DFT results

1. Sn7Si in I-42m: DFT-r2SCAN (remark: doubtful: it includes the strain energy of another functional's geometry) energy of mixing from Sn and Si in the I41/amd structure 52.84 meV/atom
2. Sn3Si in I-42d: LAK (remark: doubtful: it includes the strain energy of another functional's geometry) energy of mixing from Sn and Si in the I41/amd structure 112.5 meV/atom
3. ordered Sn₀.₃₇₅Si₀.₆₂₅ in I-42m, No. 121: DFT-PBEsol (remark: doubtful: the cell and its end members may not have kept one structure) energy of mixing from Sn and Si in the I41/amd structure 175.6 meV/atom
4. ordered Sn₀.₂₅Si₀.₇₅ in I-42d, No. 122: LAK (remark: doubtful: it includes the strain energy of another functional's geometry) energy of mixing from Sn and Si in the I41/amd structure 150.5 meV/atom